{"compound": "SrCu2SiS4", "space_group": "P-42c", "system": "at 4.5 GPa", "method": "PBEsol", "remark": "doubtful", "average electron effective mass [m0]": 0.29}
{"compound": "Fr4K2ICl5", "space_group": "P-3m1", "system": "at p = 4 GPa", "method": "r²SCAN", "average electron effective mass [m0]": 0.42}
{"compound": "MgCdZn2S4", "space_group": "R3m", "system": "ε_biax = +0.75% in the (0001) plane", "method": "LDA", "average electron effective mass [m0]": 0.17}
{"compound": "CaAg2S2", "space_group": "I41/amd", "method": "HLE17", "average electron effective mass [m0]": 0.40}
{"compound": "cotunnite (lead dichloride)", "system": "[010]–[100] shear strain: +2.25%", "method": "rev-vdW-DF2", "average electron effective mass [m0]": 0.96}
{"compound": "CsTiSe2", "space_group": "C2/c", "system": "ε_biax = -2% in the (100) plane", "method": "r²SCAN", "remark": "doubtful", "average electron effective mass [m0]": 1.95}
{"compound": "ScSbTe3", "space_group": "Cmc21", "method": "r2SCAN+D3(BJ)", "average electron effective mass [m0]": 0.30}
{"compound": "Hg2Zn6SeSTe6", "space_group": "Cm", "method": "r²SCAN", "average electron effective mass [m0]": 0.08}
{"compound": "Cs2NaRhF6", "space_group": "Fm-3m", "method": "r²SCAN", "average electron effective mass [m0]": 2.08}
{"compound": "NaHCl2", "space_group": "Pnnm", "method": "vdW-DF-cx", "average electron effective mass [m0]": 0.43}
{"compound": "KGaBr6", "space_group": "P1", "system": "-3% strain along [001], no Poisson relaxation", "method": "r²SCAN", "remark": "doubtful: the k-points may have missed a band edge, or a crossing of bands", "average electron effective mass [m0]": 1.98}
{"compound": "Mg2ZrTiO6", "space_group": "R3", "method": "PBEsol", "average electron effective mass [m0]": 3.99}
{"compound": "GaAl4N5", "space_group": "I4/m", "system": "-3% uniaxial strain along [100]", "method": "mBJ", "average electron effective mass [m0]": 0.42}
{"compound": "CdBiO2F", "space_group": "P21/m", "method": "r2SCAN+D3(BJ)", "average electron effective mass [m0]": 0.85}
{"compound": "Cs2Na2HfSe4", "space_group": "C222", "system": "cell parameters taken from Cs2Ag2HfSe4", "method": "r²SCAN", "average electron effective mass [m0]": 0.84}
{"compound": "C2H2N6O4", "space_group": "P21/c", "system": "at p = 2 GPa", "method": "LDA", "remark": "doubtful", "average electron effective mass [m0]": 5.67}
{"compound": "α-Bi2SeO5", "system": "[001]–[100] shear strain: +5.4%", "method": "rVV10", "average electron effective mass [m0]": 0.65}
{"compound": "coesite (silicon dioxide)", "system": "-2.4% strain along [001], no Poisson relaxation", "expt.": "SiO2 (amorphous): electron mass = 0.5 m_e (film, tunnelling effective mass, thermally grown thin oxide, Fowler-Nordheim tunnelling)", "method": "PBEsol", "average electron effective mass [m0]": 0.47}
{"compound": "ferroelectric orthorhombic hafnium dioxide", "method": "HLE16", "average electron effective mass [m0]": 1.56}
{"compound": "SnC2N2S2", "space_group": "P-1", "method": "rev-vdW-DF2", "average electron effective mass [m0]": 1.37}
{"compound": "C4H4TlI3N2", "space_group": "P-1", "system": "at p = 4 GPa", "method": "rVV10", "average electron effective mass [m0]": 0.73}
{"compound": "selenium monosulfide", "space_group": "P1", "method": "rMGGAC", "average electron effective mass [m0]": 0.93}
{"compound": "MgPb4SSe4", "space_group": "I4/m", "method": "BEEF-vdW", "average electron effective mass [m0]": 0.23}
{"compound": "Mg2Sc2MnS6", "space_group": "C2/m", "method": "PBEsol", "remark": "doubtful: the gap is so narrow that the bands may be inverted", "average electron effective mass [m0]": 0.53}